Simulation summary

* rosiaite-type manganese antimonate (11-20) surface, 7.8 Å slab: DFT (r2SCAN) surface energy 1.49 J/m2
* Pd2Au3Sn2 (100) surface (space group C2/m), 4.6 Å slab: r2SCAN+SOC (remark: doubtful: it includes the strain energy of another functional's geometry) surface energy 1.07 J/m2
* IrPtSi (110) surface (space group F-43m), 11.9 Å slab: PET-OMAD-S (machine-learned potential) surface energy 2.29 J/m2
* Cd2OS (110) surface (space group I-42d), 5.8 Å slab: hybrid DFT (HSE06) surface energy 0.53 J/m2